First-principles data

## trigonal Sc5FeN6 (space group P-3m1)
PBEsol results
calculated bandgap energy: 0.00 eV

## monoclinic ScInAl2N4 (space group P2/m)
HSE06 results
calculated bandgap energy: 3.12 eV

## cubic Li4Br3Cl (space group Pm-3m), [001], [110] shear strain component = +3.38%
PBE results
calculated bandgap energy: 5.08 eV

## orthorhombic SnSiO4 (space group Cmmm)
LDA results
calculated bandgap energy: 2.41 eV

## orthorhombic SiGeO4 (space group Cmmm)
HSE06@PBE results
calculated bandgap energy: 4.63 eV

## ZrTiS2Se2, two-dimensional crystal, uniaxial ΔL/L0 = +0.5% along the in-plane direction orthogonal to a shortest lattice vector
PBE results
remark: doubtful: the gap is so narrow that the bands may be crossed or inverted
calculated bandgap energy: 0.12 eV

## orthorhombic HgZn3S2Se2 (space group Pmm2)
HSE06@PBE results
calculated bandgap energy: 1.62 eV

## SiO2 (space group P6222), -2% biaxial strain in the (11-20) plane
HSE06@PBE results
calculated bandgap energy: 7.57 eV
lab value: unstrained SiO2 (phase not stated): band gap 9.0 eV (300 K)

## Ru2Cu (space group P4/mmm)
revPBE results
calculated bandgap energy: 0.00 eV

## rhombohedral Zr2Te3 (space group R-3), +1.5% [0001] uniaxial strain
PBEsol results
calculated bandgap energy: 0.00 eV

## A15 V3Pb (space group Pm-3n), +0.8% uniaxial strain along [111]
LDA results
calculated bandgap energy: 0.00 eV
lab value: unstrained V3Pb (A15, Pm-3n): band gap 0 eV (a metal, no gap)

## hexagonal GaB5N6 (space group P-62m), -2.4% (11-20) biaxial strain
GFN1-xTB (tight binding) results
remark: doubtful: it relaxed to a cell whose proportions differ from the given one's by over 8%
calculated bandgap energy: 2.61 eV